Computed values

2H-WTe2 [P63/mmc]; HSE06; assured electron DOS mass m_de calculated with the HSE06 hybrid functional 1.47 m₀
Sb2OSe2 [C2/m]; HSE06; assured electron DOS mass m_de calculated with the HSE06 hybrid functional 1.14 m₀; minimum vertical separation between the two lowest conduction bands near the CBM (HSE06, up to 5 eV) 0.61 eV; HSE06 electron effective mass averaged in the layer plane 2.07 m₀
defect chalcopyrite zinc gallium telluride [I-4]; HSE06; assured electron DOS mass m_de calculated with the HSE06 hybrid functional 0.41 m₀